Calculated properties

DFT (r2SCAN) predicts that MgS (F-43m) has an incompressibility of 60 GPa. When MgS (Fm-3m) is measured, the bulk modulus is 78.9 GPa.
SevenNet-0 (machine-learned potential) predicts that a Fe2 Mn1 Ni1 Pt2(110) slab (P4/mmm) (7.6 Å thick layer) (remark: not the ground state) has a surface energy σ of 1.14 J/m².
DFT (LDA) gives a Br5 Na3 Tl2(100) slab (C2/m) (18.9 Å thick layer) (remark: doubtful: it includes the strain energy of another functional's geometry) a surface energy σ of 0.25 J/m².
hybrid DFT (HSE06) gives La1 O12 Sc3 Sn2 Sr2 (R3) a formation energy from the elements of -2.99 eV/atom.
DFT (r2SCAN) predicts that bromine incorporated on the tellurium sublattice (Br_Te) (site 3 of 4) in Cd5 Mg1 Se2 Te4 (P3m1) (1-in-12 replacement) has a calculated width of the largest electronic gap close to E_F of 0.980 eV and a calculated energy gap between occupied and unoccupied states of 0.000 eV.
DFT (PBEsol) gives cobalt incorporated on the iron sublattice (Co_Fe) (next to 12 Fe and 2 Si) in Fe2 Si1 (P4/mmm) (1-in-16 replacement) a D(E) averaged from about 0.4 eV below to about 0.4 eV above E_F of 0.761 states/eV per atom, a DOS spin polarization near E_F of 11.02 %, a total magnetization of the cell of 17.34 μ_B and a maximum spin magnetic moment on a single atom of 2.649 μ_B.
DFT (r2SCAN) gives selenium incorporated on the sulfur sublattice (Se_S) in a sheet of Bi1 In1 S1 (1-in-12 replacement) a valence band maximum below the vacuum level of 5.02 eV.
PBEsol+D3 gives InGaAl4Sb2As4 (Cm) (remark: doubtful: it includes the strain energy of another functional's geometry) a formation energy from the elements of -0.27 eV/atom.
HSE12+SOC predicts that a sheet of TiNbSe (P4/nmm) (2 layers) has a D(E) averaged from about 0.2 eV below to about 0.2 eV above E_F of 0.391 states/eV per atom.
DFT (LDA) gives Cd1 Hg1 Mg1 Pb1 Se4 (I-4) a formation energy from the elements of -0.54 eV/atom.
DFT (PBEsol) predicts that As1 Bi1 Co1 O5 (P-1) has a maximum spin magnetic moment on a single atom of 2.507 μ_B.
r2SCAN+D3(BJ)-ATM gives an Al1 C1 V2(11-20) slab (R3m) (5.8 Å thick layer) a D(E) averaged from about 0.2 eV below to about 0.2 eV above E_F of 0.523 states/eV per atom.
DFT (r2SCAN) predicts that a Mn2 Si1 Ta1(110) slab (Fm-3m) (4.1 Å thick layer) (remark: doubtful) has an E_vac − E_F of 4.43 eV.
hybrid DFT (HSE06) predicts that a Heusler HfPd2Sn(110) slab (Fm-3m) (11.5 Å thick layer) (remark: doubtful: it includes the strain energy of another functional's geometry) has a surface energy σ of 1.45 J/m².
DFT (r2SCAN) predicts that Heusler UNi2In has a D(E) averaged from about 0.4 eV below to about 0.4 eV above E_F of 1.474 states/eV per atom.
DFT (PBEsol) predicts that Ce2Ni2Al3Si5 (Cm) has a calculated bandgap of 0.00 eV.
DFT (r2SCAN) predicts that the neutral hydrogen interstitial (H_i) in Ge3 Mg1 O8 Zn1 (Cm) (26-atom cell, μ_i = μ_i(pure element)) has an energy of formation of 2.08 eV.
DFT (PBEsol) predicts that Ba1 Co4 P4 Y1 (P4/mmm) has a formation energy from the elements of -1.02 eV/atom.
DFT (PBEsol) gives Pb4Cd2TeSSe4 (C2) (remark: doubtful: it relaxed to a cell whose proportions differ from the given one's by over 8%) a formation energy from the elements of -0.47 eV/atom.
HSE12s predicts that an atomically thin sheet of Mo1 Pt1 S6 Sn1 (P312) (3L) has a calculated bandgap of 0.24 eV.
DFT (r2SCAN) predicts that Be2 Ge1 P4 Sn1 (I-4) has a hole conductivity effective mass (directional harmonic mean) of 0.252 m0, a VRH shear modulus G of 61.41 GPa, a VRH-averaged elastic modulus E of 148.5 GPa, an elastic stiffness coefficient c11 of 145.5 GPa, an elastic stiffness coefficient c12 of 55.31 GPa and an elastic stiffness coefficient c13 of 54.29 GPa.
r2SCAN+SOC predicts that zirconium incorporated on the hafnium sublattice (Zr_Hf) in ordered Hf0.2Ti0.8C (R-3m) (1-in-4 replacement) has a substitutional energy of 0.30 eV.
HISS predicts that neutral interstitial iridium (Ir_i) in Au1 Ir2 Ti2 (P4/mbm) (supercell size: 30 atoms) has a D(E) averaged from about 0.4 eV below to about 0.4 eV above E_F of 0.354 states/eV per atom.
DFT (PBEsol) predicts that ordered Hf0.5Zr0.5Pt (P4mm) has an elastic stiffness coefficient c33 of 239.1 GPa, an elastic stiffness coefficient c44 of 53.94 GPa, a Poisson's ratio ν_H in the Hill approximation of 0.309, an aggregate compressional wave velocity V_P of 3.655 km/s, a polycrystalline transverse sound velocity of 1.923 km/s and a Debye temperature from elastic constants of 242.2 K.